Computed values

Crystal; Space group; Theory; Bulk modulus [GPa]
InAsS4; I-4; r²SCAN+rVV10; 23